Crystal & Space group & System & Method & Remark & Result \\
\hline
InRhF$_6$ & #12 & neutral In-on-Rh antisite defect (InRh), 32-atom supercell & r2SCAN+D3(BJ) & - & mean outward shift of the defect site's first shell of neighbours 0.092 Å; largest shift of a host atom 0.111 Å \\
La$_2$Pd$_3$Zn$_4$Al & #115 & neutral Pd vacancy (VPd) (5-fold site), 30-atom supercell & r2SCAN meta-GGA & - & mean outward shift of the defect site's first shell of neighbours -0.078 Å; largest shift of a host atom 0.378 Å \\
Zr2TiVS8 & P-3m1 & neutral Ti-on-Zr antisite, 36-atom cell & r2SCAN+D3(BJ) & - & mean outward shift of the defect site's first shell of neighbours -0.098 Å \\
Mg$_2$HfTi$_3$O$_{10}$ & #8 & neutral O vacancy (VO) (site 4 of 10), 48-atom supercell & HSE06 hybrid DFT & - & mean outward shift of the defect site's first shell of neighbours -0.092 Å; largest shift of a host atom 0.093 Å \\
Co$_2$GaGe & #225 & neutral Ge vacancy (VGe), 32-atom supercell & r2SCAN meta-GGA & - & mean outward shift of the defect site's first shell of neighbours 0.076 Å; largest shift of a host atom 0.123 Å \\
Mo$_9$NiSi$_6$ & #5 & neutral Ni-on-Mo antisite defect (NiMo) (6-fold site), 32-atom supercell & r2SCAN meta-GGA & - & mean outward shift of the defect site's first shell of neighbours -0.127 Å; largest shift of a host atom 0.185 Å \\
CoFe & #187 & neutral Fe vacancy (VFe), 36-atom supercell & r2SCAN meta-GGA & - & mean outward shift of the defect site's first shell of neighbours -0.050 Å; largest shift of a host atom 0.053 Å \\
YRhGa & #62 & neutral Rh vacancy (VRh), 24-atom supercell & r2SCAN meta-GGA & - & mean outward shift of the defect site's first shell of neighbours 0.034 Å; largest shift of a host atom 0.088 Å \\
SiGe & R3m & neutral Si vacancy (site 8 of 8), 48-atom cell & r2SCAN meta-GGA & - & mean outward shift of the defect site's first shell of neighbours -0.260 Å; largest shift of a host atom 0.459 Å \\
InAl$_2$Sb$_3$ & #6 & neutral In-on-Al antisite defect (InAl) (site 1 of 4), 48-atom supercell & r2SCAN meta-GGA & - & mean outward shift of the defect site's first shell of neighbours 0.124 Å; largest shift of a host atom 0.129 Å \\
Sc$_{10}$In$_3$Te$_3$ & #189 & neutral Sc vacancy (VSc) (next to 3 In, 2 Sc and 3 Te), 32-atom supercell & r2SCAN meta-GGA & - & mean outward shift of the defect site's first shell of neighbours -0.053 Å; largest shift of a host atom 0.145 Å \\
Mg$_4$La$_2$IrCu & #38 & neutral Ir-on-Mg antisite defect (IrMg) (next to 1 Cu, 2 Ir, 5 La and 4 Mg), 24-atom supercell & r2SCAN meta-GGA & - & mean outward shift of the defect site's first shell of neighbours -0.108 Å; largest shift of a host atom 0.234 Å \\
Au2Al & I41/amd & neutral Au-on-Al antisite, 30-atom cell & r2SCAN meta-GGA & - & mean outward shift of the defect site's first shell of neighbours 0.059 Å; largest shift of a host atom 0.154 Å \\
FeRh$_2$S$_4$ & #141 & neutral Rh vacancy (VRh), 28-atom supercell & r2SCAN meta-GGA & - & mean outward shift of the defect site's first shell of neighbours 0.049 Å; largest shift of a host atom 0.085 Å \\
Na$_2$MnSnSe$_4$ & #82 & neutral Na vacancy (VNa) (site 2 of 2), 32-atom supercell & r2SCAN meta-GGA & - & mean outward shift of the defect site's first shell of neighbours -0.114 Å; largest shift of a host atom 0.231 Å \\
MoRu$_3$Ni$_4$ & #8 & neutral Ru vacancy (VRu) (next to 3 Mo, 3 Ni and 6 Ru), 24-atom supercell & r2SCAN meta-GGA & - & mean outward shift of the defect site's first shell of neighbours -0.041 Å; largest shift of a host atom 0.174 Å \\
Ti$_5$Ge$_3$ & #69 & neutral Ge vacancy (VGe) (9-fold site), 32-atom supercell & r2SCAN meta-GGA & - & mean outward shift of the defect site's first shell of neighbours -0.002 Å; largest shift of a host atom 0.116 Å \\
Zr$_4$AlGe$_7$ & #5 & neutral Al-on-Ge antisite defect (AlGe) (site 2 of 5), 48-atom supercell & r2SCAN meta-GGA & - & mean outward shift of the defect site's first shell of neighbours 0.004 Å; largest shift of a host atom 0.052 Å \\
Pd$_2$AgB & #160 & neutral Ag vacancy (VAg), 28-atom supercell & r2SCAN meta-GGA & - & mean outward shift of the defect site's first shell of neighbours 0.001 Å; largest shift of a host atom 0.067 Å \\
W$_2$Mo$_2$GeSi$_7$ & #99 & neutral Ge-on-Mo antisite defect (GeMo) (next to 10 Si), 48-atom supercell & r2SCAN meta-GGA & - & mean outward shift of the defect site's first shell of neighbours 0.074 Å; largest shift of a host atom 0.079 Å \\
RuCo$_3$ & #187 & neutral Ru-on-Co antisite defect (RuCo) (next to 9 Co and 3 Ru), 36-atom supercell & r2SCAN meta-GGA & - & mean outward shift of the defect site's first shell of neighbours 0.032 Å; largest shift of a host atom 0.045 Å \\
Ba$_2$In$_2$O$_5$ (barium indium oxide) & #25 & neutral In vacancy (VIn) (4-fold site), 36-atom supercell & r2SCAN meta-GGA & doubtful: a reported test of magnetic order or of stability may not show what is said of it & mean outward shift of the defect site's first shell of neighbours 0.876 Å; largest shift of a host atom 1.735 Å \\
Ga$_5$AlPSb$_5$ & #1 & neutral P-on-Ga antisite defect (PGa) (site 3 of 5), 24-atom supercell & r2SCAN meta-GGA & - & mean outward shift of the defect site's first shell of neighbours 0.029 Å; largest shift of a host atom 0.228 Å \\
Ti$_5$Ta$_5$Si$_6$ & #38 & neutral Ti-on-Ta antisite defect (TiTa) (next to 5 Si, 4 Ta and 6 Ti), 32-atom supercell & r2SCAN meta-GGA & - & mean outward shift of the defect site's first shell of neighbours 0.004 Å; largest shift of a host atom 0.060 Å \\